PBEsol on HSE06 geometries gives S on N's site next to Zn on Al's site in wurtzite AlN (P63mc) (charge +1, spin 1/2, about Cs symmetry, nucleus: Al with 4 N at 1.89 Å, 2.87 Å from the atom with the most spin) (remark: the isotropic part lacks core polarization) an a$_{iso}$(²⁷Al) of 3.45 MHz and an axial part b of the aluminum-27 hyperfine interaction (A∥ = A$_{iso}$ + 2b) of 0.32 MHz.